Calculated properties

## amorphous Al2O3 film surface with an areal OH density of 7.2/nm², reaction O-[C5H10F3Si]* + MoCl5 → O-MoCl4* + [C5H10F3Si]Cl at a full inhibitor layer of (dimethylamino)dimethyl(3,3,3-trifluoropropyl)silane (bound by SiMe2(C2H4CF3)(NMe2) + H* → SiC5H10F3* + C2H7N; 1.8 per nm²), in-plane cell area 1.11 nm²
r2SCAN+rVV10 results
remark: an unconfirmed saddle; one patch of a glass that a learned potential made; other bonds change too; the slab has a lower form
Bader charge of the reacting O atom at the transition state: -1.49 e
Bader charge of the reacting Si atom at the transition state: 3.04 e
Bader charge of the reacting Mo atom at the transition state: 2.07 e
Bader charge of the reacting Cl atom at the transition state: -0.45 e

## hydroxylated h-La2O3(0001) with 10.0 OH nm⁻², reaction [C6H6N]* + MoO2Cl2 → Cl* + [C6H6N]MoO2Cl at a full inhibitor layer of aniline (bound by aniline + OH* → C6H6N* + H2O; 3.3 per nm²), less one molecule per cell,, in-plane cell area 1.20 nm²
HSE06-D3(BJ)//r2SCAN+rVV10 results
remark: not checked against measurements; from a constrained structure, not a true saddle; the products lie above the transition state; the slab has a lower form; the surface has many forms, and lower ones may exist
transition-state energy (relative to the separated reactants): -1.62 eV

## hydroxylated wurtzite ZnO(0001), with 5.6 bridging OH per nm², reaction O-H* + Ru(EtCp)2 → O-Ru(EtCp)* + EtCpH (Ru(EtCp)2 = bis(ethylcyclopentadienyl)ruthenium) at a full inhibitor layer of aniline (bound by aniline + OH* → C6H6N* + H2O; 4.9 per nm²), 1.44 nm² cell, gas at 10 Pa
transition-state theory on HSE06-D3(BJ)//r2SCAN+rVV10 results
remark: not checked against measurements; from a constrained structure, not a true saddle; its electronic state is in doubt; the polar slab has an unscreened field; with estimated vibrations
log10 of the rate constant of the reaction from the adsorbed state in s⁻¹ (250 °C): -90.5

## α-cristobalite SiO2(101) with 4.9 Cl per nm², reaction RuCp2 → Ru(C5H5)* + C5H5* (opening one of the surface's Si-O bonds; RuCp2 = bis(cyclopentadienyl)ruthenium), 1.63 nm² cell, gas at 10 Pa
transition-state theory on r2SCAN+rVV10 results
remark: this method missed its lab check on sticking probabilities; other bonds change too; with estimated vibrations
log10 of the prefactor of the reaction from the adsorbed state in s⁻¹ (250 °C): 11.6
log10 of the rate constant of the reaction from the adsorbed state in s⁻¹ (250 °C): -44.9

## model ruthenium native oxide, disordered RuO2 on Ru(0001), OH density 3.8 per nm², reaction C2H3O2* + H2O → AcOH + OH* at a full inhibitor layer of acetic acid (bound by AcOH + OH* → C2H3O2* + H2O; 3.8 per nm²), in-plane cell area 1.57 nm²
r2SCAN+rVV10 results
remark: its electronic state is in doubt; one patch of a glass that a learned potential made; other bonds change too
H-O distance at the transition state (a bond that the reaction forms): 1.12 Å
O-H distance at the transition state (a bond that the reaction breaks): 1.40 Å
O-Ru distance at the transition state (a bond that the reaction breaks, shorter of two): 2.15 Å
O-Ru distance at the transition state (a bond that the reaction breaks, longer of two): 2.96 Å
lower bound on the transition state's imaginary frequency: 432 cm-1

## bare (111) face of copper, reaction [C4H7O2]* + Ru(tmm)(CO)3 → [C4H7O2]Ru(tmm)(CO)2* + CO (Ru(tmm)(CO)3 = tricarbonyl(trimethylenemethane)ruthenium) at a full inhibitor layer of butanoic acid (bound by nPrCOOH → C4H7O2* + ½ H2; 6.1 per nm²), supercell area 1.48 nm², p_gas = 10 Pa
transition-state theory on optB88-vdW//r2SCAN+rVV10 results
remark: not checked against measurements; from a constrained structure, not a true saddle; with estimated vibrations
log10 of the rate constant of the reaction from the adsorbed state in s⁻¹ (250 °C): -27.8

## bare (110) face of molybdenum, reaction Si(OH)(OtBu)3 → Si(OtBu)3* + OH* (Si(OH)(OtBu)3 = tris(tert-butoxy)(hydroxy)silane) at a full inhibitor layer of (dimethylamino)trimethylsilane (bound by SiMe3(NMe2) → SiC5H14N* + ½ H2; 2.0 per nm²), in-plane cell area 1.54 nm²
r2SCAN+rVV10 results
remark: not checked against measurements; from a constrained structure, not a true saddle; the inhibitors move aside, over an unknown barrier
transition-state energy (relative to the separated reactants): 1.12 eV
activation barrier (from the adsorbed state): 1.87 eV
shift of the transition-state energy by the inhibitor (inhibited less uninhibited surface, each at its best site): 3.02 eV

## bare (110) face of tungsten, reaction Hf(NMe2)4 → Hf(NMe2)3* + NMe2* (Hf(NMe2)4 = tetrakis(dimethylamido)hafnium) at a full inhibitor layer of phenol (bound by phenol → C6H5O* + ½ H2; 2.7 per nm²), supercell area 1.48 nm², p_gas = 10 Pa
transition-state theory on rev-vdW-DF2//r2SCAN+rVV10 results
remark: not checked against measurements; the product can fall back, so it assumes a further step that takes 1 s; with estimated vibrations
log10 of the net rate per site in s⁻¹, ignoring competing reactions (150 °C): -15.2
log10 of the net rate per site in s⁻¹, ignoring competing reactions (250 °C): -16.0
log10 of the net rate per site in s⁻¹, ignoring competing reactions (350 °C): -16.6

## bare Ru(0001), tris(dimethylamino)silane adsorbed on a full inhibitor layer of butanethiol (bound by BuSH → C4H9S* + ½ H2; 5.7 per nm²), less one molecule per cell,, 1.57 nm² cell, gas at 10 Pa
transition-state theory on r2SCAN+rVV10 results
remark: not checked against measurements; with estimated vibrations
log10 of the equilibrium fractional coverage by the intact molecule, ignoring reactions (250 °C): -9.4

## amorphous Si3N4 surface with 4.3 NH2 nm⁻² and 4.3 NH nm⁻², tetrakis(dimethylamido)hafnium adsorbed on a full inhibitor layer of pinacolborane (bound by HBpin + H* → BC6H12O2* + H2; 1.7 per nm²), less one molecule per cell,, supercell area 1.16 nm², p_gas = 10 Pa
transition-state theory on optB88-vdW//r2SCAN+rVV10 results
remark: not checked against measurements; crowded by its periodic images; one patch of a glass that a learned potential made; the slab has a lower form; with estimated vibrations
log10 of the equilibrium fractional coverage by the intact molecule, ignoring reactions (250 °C): -7.2

## bare C54-TiSi2(001), reaction C4H7O* + H2O → butanal + OH* at a full inhibitor layer of butanal (bound by butanal → C4H7O* + H*; 3.8 per nm²), 1.57 nm² cell
RPBE//r2SCAN+rVV10 results
remark: r2SCAN+rVV10 missed its lab check on layers' densities and losses; the slab has a lower form
reaction energy (from the separated reactants to the adsorbed products): -0.77 eV
reaction energy (from the separated reactants to the separated products): -0.88 eV
desorption energy of the gaseous product: -0.11 eV

## clean TiN(100) surface, reaction MoCl5 → MoCl4* + Cl* at a full inhibitor layer of benzenethiol (bound by PhSH → C6H5S* + ½ H2; 2.8 per nm²), supercell area 1.78 nm², p_gas = 10 Pa
transition-state theory on optB88-vdW//r2SCAN+rVV10 results
remark: not checked against measurements; a lower path may exist; from a constrained structure, not a true saddle; the inhibitors move aside, over an unknown barrier; the rate leaves out the wait in a deeper state, so may be far too fast; the top may be a constrained point on the way into the layer; with estimated vibrations
log10 of the net rate per site in s⁻¹, ignoring competing reactions (250 °C): -5.5
log10 of the net rate per site in s⁻¹, ignoring competing reactions (400 °C): -1.1
log10 of the net rate per site in s⁻¹, ignoring competing reactions (550 °C): 0.3

## monoclinic HfO2(-111) hydroxylated to 2.3 OH/nm² at terminal sites and 2.3 OH/nm² at bridging sites, reaction [C4H9S]* + MoO2Cl2 → Cl* + [C4H9S]MoO2Cl at a full inhibitor layer of butanethiol (bound by BuSH + OH* → C4H9S* + H2O; 3.8 per nm²), supercell area 1.31 nm², p_gas = 10 Pa
transition-state theory on rev-vdW-DF2//r2SCAN+rVV10 results
remark: not checked against measurements; a higher saddle may lie on the way; in the adsorbed product the ligand only bridges to the surface; no saddle was found; the products lie above the transition state; with estimated vibrations
log10 of the net rate per site in s⁻¹, ignoring competing reactions (250 °C): 1.9
log10 of the net rate per site in s⁻¹, ignoring competing reactions (400 °C): 2.7
log10 of the net rate per site in s⁻¹, ignoring competing reactions (550 °C): 3.2

## bare (111) face of platinum, reaction MoO2(acac)2 → MoO(acac)2* + O* (MoO2(acac)2 = bis(acetylacetonato)dioxomolybdenum), supercell area 1.67 nm², p_gas = 10 Pa
transition-state theory on optB88-vdW//r2SCAN+rVV10 results
remark: r2SCAN+rVV10 missed its lab check on sticking probabilities; a higher saddle may lie on the way; an unconfirmed saddle; its electronic state is in doubt; with estimated vibrations
log10 of the rate constant of the reaction from the adsorbed state in s⁻¹ (250 °C): 5.2

## wurtzite CoO(0001) with 5.7 bridging OH per nm² (a model of cobalt's native oxide), reaction [C4H10O3P]* + Ru(tmm)(CO)3 → [C4H10O3P]Ru(tmm)(CO)2* + CO (Ru(tmm)(CO)3 = tricarbonyl(trimethylenemethane)ruthenium) at a full inhibitor layer of butylphosphonic acid (bound by BuPO3H2 → PC4H10O3* + H*; 2.8 per nm²), 1.40 nm² cell, gas at 10 Pa
transition-state theory on optB88-vdW//r2SCAN+rVV10 results
remark: not checked against measurements; an unconfirmed saddle; this method nearly closes the oxide's gap; with estimated vibrations
log10 of the net rate per site in s⁻¹, ignoring competing reactions (150 °C): -11.7
log10 of the net rate per site in s⁻¹, ignoring competing reactions (250 °C): -9.6
log10 of the net rate per site in s⁻¹, ignoring competing reactions (350 °C): -8.1

## bare (111) face of iridium, reaction Ru(EtCp)2 → Ru(EtCp)* + EtCp* (Ru(EtCp)2 = bis(ethylcyclopentadienyl)ruthenium) at a full inhibitor layer of (dimethylamino)trimethylsilane (bound by SiMe3(NMe2) → SiC5H14N* + ½ H2; 1.9 per nm²), in-plane cell area 1.59 nm²
r2SCAN+rVV10 results
remark: the inhibitors move aside, over an unknown barrier
reacting Ru-C distance at the transition state (shortest of 5): 2.52 Å
reacting Ru-C distance at the transition state (longest of 5): 4.66 Å
reacting Ru-Ir distance at the transition state: 2.54 Å
reacting C-Ir distance at the transition state: 2.39 Å

## bare c-TaN(100) (distorted), reaction Ru(acac)3 → C15H20O6Ru* + H* (by C-H scission, on the surface's metal atoms; Ru(acac)3 = tris(acetylacetonato)ruthenium), in-plane cell area 1.54 nm²
RPBE//r2SCAN+rVV10 results
remark: not checked against measurements; a structure isn't fully relaxed; its electronic state is in doubt; the ideal slab's distortion is peculiar to this cell
reaction energy (from the separated reactants to the adsorbed products): -1.03 eV

## pristine Si–Co–Si trilayer-terminated CoSi2(111), reaction [C4H9S]* + HfCl4 → Cl* + [C4H9S]HfCl3 at a full inhibitor layer of butanethiol (bound by BuSH → C4H9S* + H*; 3.6 per nm²), supercell area 1.10 nm², p_gas = 10 Pa
transition-state theory on optB88-vdW//r2SCAN+rVV10 results
remark: not checked against measurements; from a constrained structure, not a true saddle; with estimated vibrations
Arrhenius activation energy of the reaction from the adsorbed state (250 °C): 0.73 eV
log10 of the rate constant of the reaction from the adsorbed state in s⁻¹ (250 °C): 5.6
log10 of the reaction probability per collision (250 °C): -6.6

## bare WC(0001) with W termination, reaction Hf(NMe2)4 → C8H23HfN4* + H* (by C-H scission; Hf(NMe2)4 = tetrakis(dimethylamido)hafnium) at a full inhibitor layer of aniline (bound by aniline → C6H6N* + ½ H2; 3.4 per nm²), less one molecule per cell,, in-plane cell area 0.88 nm²
rev-vdW-DF2//r2SCAN+rVV10 results
remark: not checked against measurements; crowded by its periodic images; the layer has a lower form
activation barrier (from the adsorbed state): 0.46 eV

## a-MoO3 surface (4.1 OH nm⁻²) representing the native oxide of molybdenum, reaction O-H* + Ru(EtCp)2 → O-Ru(EtCp)* + EtCpH (Ru(EtCp)2 = bis(ethylcyclopentadienyl)ruthenium) at a full inhibitor layer of ethanol (bound by EtOH + OH* → C2H5O* + H2O; 3.4 per nm²), less one molecule per cell,, in-plane cell area 1.46 nm²
r2SCAN+rVV10 results
remark: not checked against measurements; a structure isn't fully relaxed; one patch of a glass that a learned potential made
reaction energy (from the separated reactants to the separated products): 0.65 eV

## hydroxylated m-ZrO2(-111) with 4.5 bridging OH/nm², reaction O-H* + Ru(C6H6)(chd) → O-Ru(C6H6)(chd·H)* (Ru(C6H6)(chd) = (benzene)(1,3-cyclohexadiene)ruthenium), supercell area 1.33 nm², p_gas = 10 Pa
transition-state theory on optB88-vdW//r2SCAN+rVV10 results
remark: r2SCAN+rVV10 missed its lab check on sticking probabilities; a lower path may exist; the saddle may be that of another motion; with estimated vibrations
Arrhenius activation energy of the reaction from the adsorbed state (250 °C): 1.06 eV
log10 of the rate constant of the reaction from the adsorbed state in s⁻¹ (250 °C): 1.8
log10 of the reverse rate constant in s⁻¹ (250 °C): 10.5
log10 of the forward rate per site in s⁻¹, ignoring the reverse reaction (250 °C): -3.4

## bare NiSi(010), in the setting Pnma, whose b is the shortest axis, MoO2Cl2 adsorbed, 1.13 nm² cell
r2SCAN+rVV10 results
remark: a structure isn't fully relaxed; includes a rearrangement of the surface; the adsorbed molecule has a nearly broken bond; the slab has a lower form
shortest distance from the molecule's O to the surface's Si: 1.67 Å
shortest distance from the molecule's Cl to the surface's Si: 2.13 Å
shortest distance from the molecule's Mo to the surface's Si: 2.59 Å
elongation of the molecule's most stretched Mo-Cl bond on adsorption: 26 %
net Bader charge of the adsorbed molecule: -2.29 e

## amorphous InGaZnO4 film surface with an areal OH density of 6.9/nm², reaction Hf(OtBu)4 → Hf(OtBu)3* + OtBu* (with one of the surface's OH pulled off it and onto the Hf in the product's settled form; Hf(OtBu)4 = tetrakis(tert-butoxo)hafnium), supercell area 2.33 nm², p_gas = 10 Pa
transition-state theory on r2SCAN+rVV10 results
remark: this method missed its lab check on sticking probabilities; a lower path may exist; includes a rearrangement of the surface; one patch of a glass that a learned potential made; the adsorbed molecule has a nearly broken bond; the product can fall back, so it assumes a further step that takes 1 s; the slab has a lower form; with estimated vibrations
log10 of the net rate per site in s⁻¹, ignoring competing reactions (150 °C): -11.9
log10 of the net rate per site in s⁻¹, ignoring competing reactions (250 °C): -9.9
log10 of the net rate per site in s⁻¹, ignoring competing reactions (350 °C): -8.5
log10 of the net rate per site in s⁻¹, ignoring competing reactions (450 °C): -7.8

## 2×1 reconstruction of Si(100) with one OH and one H coadsorbed on each dimer and OH at the same end of every dimer in a row, reaction O-H* + Ru(tmm)(CO)3 → O-Ru(CO)3(tmm·H)* (Ru(tmm)(CO)3 = tricarbonyl(trimethylenemethane)ruthenium), in-plane cell area 1.18 nm²
r2SCAN+rVV10 results
remark: this method missed its lab check on barriers
activation barrier (from the adsorbed state): 1.03 eV
transition-state energy (relative to the separated reactants): 0.46 eV